Simulation summary

Calculations on glassy Si11Te57S32 with r²SCAN with HSE06's shift (remark: a learned potential made the glass; this method failed a lab check: Tauc gap, between like materials) yield a calculated Tauc-plot optical bandgap of 0.698 eV.
With r²SCAN with HSE06's shift, we obtain for glassy 79.6ZrO2-15.7HfO2-4.7Al2O3 (mol%) (remark: a learned potential made the glass) a calculated Tauc-plot optical bandgap of 5.15 eV and an index of refraction (n) for 633 nm light of 2.152.
Calculations on glassy 56.1Al2O3-30.8Y2O3-13.1SiO2 (mol%) with r²SCAN with HSE06's shift (remark: a learned potential made the glass) yield a calculated Tauc-plot optical bandgap of 5.92 eV and an index of refraction (n) for 633 nm light of 1.770.
Calculations on glassy 66.7TiO2-22Nb2O5-11.3Ta2O5 (mol%) with r²SCAN with HSE06's shift (remark: a learned potential made the glass) yield a calculated Tauc-plot optical bandgap of 3.99 eV and an index of refraction (n) for 633 nm light of 2.313.
With r²SCAN with HSE06's shift, we obtain for amorphous B44Ge36Si20 oxide (remark: a learned potential made the glass) a calculated Tauc-plot optical bandgap of 6.11 eV and an index of refraction (n) for 633 nm light of 1.527.
Calculations on glassy Si0.66Al0.17Ba0.17O1.023N0.481 with r²SCAN with HSE06's shift (remark: a learned potential made the glass) yield a calculated Tauc-plot optical bandgap of 5.12 eV and an index of refraction (n) for 633 nm light of 1.746.
With r²SCAN with HSE06's shift, we obtain for glassy 75ZrO2-25BaO (mol%) (remark: a learned potential made the glass) a calculated Tauc-plot optical bandgap of 5.16 eV and an index of refraction (n) for 633 nm light of 2.061.
Calculations on amorphous Hf73Nb18Al9 oxide with r²SCAN with HSE06's shift (remark: a learned potential made the glass) yield a calculated Tauc-plot optical bandgap of 4.32 eV and an index of refraction (n) for 633 nm light of 2.120.
Calculations on glassy 36.6Al2O3-47.3ZrO2-16La2O3 (mol%) with r²SCAN with HSE06's shift (remark: a learned potential made the glass) yield a calculated Tauc-plot optical bandgap of 5.46 eV and an index of refraction (n) for 633 nm light of 1.941.
With r²SCAN with HSE06's shift, we obtain for amorphous Si51B40Al9 oxide (remark: a learned potential made the glass) a calculated Tauc-plot optical bandgap of 7.69 eV and an index of refraction (n) for 633 nm light of 1.477.
Calculations on glassy 43TiO2-29ZrO2-28HfO2 (mol%) with r²SCAN with HSE06's shift (remark: a learned potential made the glass) yield a calculated Tauc-plot optical bandgap of 4.27 eV and an index of refraction (n) for 633 nm light of 2.242.
With r²SCAN with HSE06's shift, we obtain for glassy Si0.87Ca0.13O0.355N1.01 (remark: a learned potential made the glass) a calculated Tauc-plot optical bandgap of 5.00 eV and an index of refraction (n) for 633 nm light of 1.902.
Calculations on amorphous Zr58Al37Ti5 oxide with r²SCAN with HSE06's shift (remark: a learned potential made the glass) yield a calculated Tauc-plot optical bandgap of 4.83 eV and an index of refraction (n) for 633 nm light of 2.044.
Calculations on glassy 65.5SnO2-11.7In2O3-17.5SiO2-5.3Ga2O3 (mol%) with r²SCAN with HSE06's shift (remark: a learned potential made the glass) yield a calculated Tauc-plot optical bandgap of 2.61 eV and an index of refraction (n) for 633 nm light of 1.982.
With r²SCAN with HSE06's shift, we obtain for amorphous Zr95Sr5 oxide (remark: a learned potential made the glass) a calculated Tauc-plot optical bandgap of 5.11 eV and an index of refraction (n) for 633 nm light of 2.175.
With r²SCAN with HSE06's shift, we obtain for amorphous Hf62La28Al10 oxide (remark: a learned potential made the glass) a calculated Tauc-plot optical bandgap of 5.52 eV and an index of refraction (n) for 633 nm light of 2.049.
Calculations on glassy 41.8Al2O3-34SiO2-24.1HfO2 (mol%) with r²SCAN with HSE06's shift (remark: a learned potential made the glass) yield a calculated Tauc-plot optical bandgap of 6.11 eV and an index of refraction (n) for 633 nm light of 1.706.
Calculations on glassy Ge19Si16Sn15Te50 with r²SCAN with HSE06's shift (remark: a learned potential made the glass; this method failed a lab check: Tauc gap, between like materials) yield a calculated Tauc-plot optical bandgap of 0.696 eV.
With r²SCAN with HSE06's shift, we obtain for glassy 25Al2O3-47.5ZrO2-27.5HfO2 (mol%) (remark: a learned potential made the glass) a calculated Tauc-plot optical bandgap of 5.38 eV and an index of refraction (n) for 633 nm light of 1.985.
With r²SCAN with HSE06's shift, we obtain for glassy 60.2SiO2-20.5B2O3-19.3BaO (mol%) (remark: a learned potential made the glass) a calculated Tauc-plot optical bandgap of 6.72 eV and an index of refraction (n) for 633 nm light of 1.553.
Calculations on amorphous Hf44Zr32Al16Ta8 oxide with r²SCAN with HSE06's shift (remark: a learned potential made the glass) yield a calculated Tauc-plot optical bandgap of 5.10 eV and an index of refraction (n) for 633 nm light of 2.082.
With r²SCAN with HSE06's shift, we obtain for glassy 27.9Bi2O3-15Al2O3-14.3WO3-42.9TeO2 (mol%) (remark: a learned potential made the glass) a calculated Tauc-plot optical bandgap of 3.64 eV and an index of refraction (n) for 633 nm light of 2.138.
With r²SCAN with HSE06's shift, we obtain for amorphous Zr35Hf34Lu31 oxynitride with 49% N (remark: a learned potential made the glass) a calculated Tauc-plot optical bandgap of 3.12 eV and an index of refraction (n) for 633 nm light of 2.473.
Calculations on amorphous Ta42La39Ti19 oxide with r²SCAN with HSE06's shift (remark: a learned potential made the glass) yield a calculated Tauc-plot optical bandgap of 4.63 eV and an index of refraction (n) for 633 nm light of 2.109.